Simulation summary

hcp Ru (11-24)[1-100] symmetrical tilt grain boundary containing Ag, 1.55 solute atoms/nm² by PBEsol (remark: the same calculation in r2SCAN missed its lab check) → segregation energy at the most stable site, relative to the most stable site in bulk Ru (negative = bound) -1.20 eV